HSE06 gives the Sc-Hf pair (Sc_Al–Hf_Al) in AlN (charge 0, spin 1/2, about C1 symmetry, nucleus: Al with 4 N at 1.86 to 1.92 Å, 3.05 Å from the atom with the most spin) (remark: the isotropic part lacks core polarization) a ²⁷Al principal hyperfine constant Aii (smallest in magnitude) of 5.72 MHz, a ²⁷Al principal hyperfine constant Aii (middle in magnitude) of -8.81 MHz and a largest-magnitude principal component of A(²⁷Al) of -8.91 MHz. HSE06 gives the La-C pair (La_Al–C_Al) in corundum (Al₂O₃) (charge +2, spin 1/2, about C1 symmetry, nucleus: Al with 6 O at 1.80 to 1.98 Å, 1.85 Å from the atom with the most spin) (remark: the isotropic part lacks core polarization) a ²⁷Al principal hyperfine constant Aii (smallest in magnitude) of -25.6 MHz, a ²⁷Al principal hyperfine constant Aii (middle in magnitude) of -26.6 MHz and a largest-magnitude principal component of A(²⁷Al) of -27.9 MHz.